First-principles data

According to optB88-vdW, Bi substituting for Sn in Ta3Sn in Pm-3n (25% Bi) has a DOS near EF (about ±0.4 eV) of 0.939 states/eV per atom.
According to DFT (PBEsol), tetragonal Ir2CoCr in P4/mmm has a DOS near EF (about ±0.4 eV) of 0.925 states/eV per atom, a spin polarisation near the Fermi level of 35.86 %, a modulus of rigidity (Hill average) of 210.3 GPa, an E_Hill of 516.0 GPa, a largest on-site spin moment of 1.445 μB and a Hill-averaged Poisson ratio of 0.227.
According to MS-PBEl, Heusler Co2MnGe has a DOS near EF (about ±0.4 eV) of 0.342 states/eV per atom, a spin polarisation near the Fermi level of 86.72 % and a largest on-site spin moment of 3.134 μB. Measurements on it find an ordered moment of 3.6 μB (L21, for Mn).
At the hybrid DFT (HSE06) level, neutral interstitial O (O_i) in rhombohedral AlPt3Sc2 in R-3m (24-atom supercell) shows a DOS near EF (about ±0.4 eV) of 0.323 states/eV per atom.